{"compound": "lutetium tantalum sulfide (LuTaS4)", "space_group": "No. 13", "method": "HSE03", "lowest optical phonon at the zone centre (negative if imaginary) [cm⁻¹]": 65.33}
{"compound": "Ti2SnAsTe2", "space_group": "No. 115", "method": "r²SCAN+D3(BJ)", "lowest optical phonon at the zone centre (negative if imaginary) [cm⁻¹]": 76.08}
{"compound": "intermetallic Au4Cu2Ga", "space_group": "No. 139", "method": "PBEsol", "lowest optical phonon at the zone centre (negative if imaginary) [cm⁻¹]": -38.45}
{"compound": "A-La2O3", "system": "(10-10) biaxial strain, ε = +0.8%", "method": "PBEsol", "lowest optical phonon at the zone centre (negative if imaginary) [cm⁻¹]": 102.2, "mean lattice thermal conductivity at 300 K [W/(m K)]": 3.387, "lattice thermal conductivity across the c axis at 300 K [W/(m K)]": 3.480, "lattice thermal conductivity along the c axis at 300 K [W/(m K)]": 3.202, "mean lattice thermal conductivity at 300 K with a single isotope of each element [W/(m K)]": 3.388}
{"compound": "NiSiO3", "space_group": "No. 148", "method": "rigid-ion Morse (force field)", "lowest optical phonon at the zone centre (negative if imaginary) [cm⁻¹]": 166.8}
{"compound": "Sr4GeTeI2", "space_group": "No. 10", "method": "r2SCAN", "lowest optical phonon at the zone centre (negative if imaginary) [cm⁻¹]": 35.67}
{"compound": "SrCuAsF", "space_group": "No. 129", "method": "PBEsol", "lowest optical phonon at the zone centre (negative if imaginary) [cm⁻¹]": 56.89}
{"compound": "BaRh2Sb2", "space_group": "I4/mmm", "method": "r2SCAN", "lowest optical phonon at the zone centre (negative if imaginary) [cm⁻¹]": 79.40}
{"compound": "Cd2ZnS2Se", "space_group": "No. 44", "method": "r2SCAN", "lowest optical phonon at the zone centre (negative if imaginary) [cm⁻¹]": 52.78, "mean lattice thermal conductivity at 300 K [W/(m K)]": 9.171, "mean lattice thermal conductivity at 300 K with a single isotope of each element [W/(m K)]": 9.480}
{"compound": "Ba4S3Se", "space_group": "Pm-3m", "method": "PBEsol", "lowest optical phonon at the zone centre (negative if imaginary) [cm⁻¹]": 56.92, "mean electronic relative permittivity": 5.117, "mean lattice thermal conductivity at 300 K [W/(m K)]": 5.021, "mean lattice thermal conductivity at 300 K with a single isotope of each element [W/(m K)]": 5.045, "long-wavelength refractive index (mean over directions)": 2.262, "birefringence (extraordinary less ordinary index)": 0.000}
{"compound": "YNbO4", "space_group": "I41/amd", "method": "MACE-MPA-0 (machine-learned potential)", "lowest optical phonon at the zone centre (negative if imaginary) [cm⁻¹]": 88.10}
{"compound": "intermetallic MgYAlSn2", "space_group": "No. 156", "method": "HSE03", "lowest optical phonon at the zone centre (negative if imaginary) [cm⁻¹]": 77.54}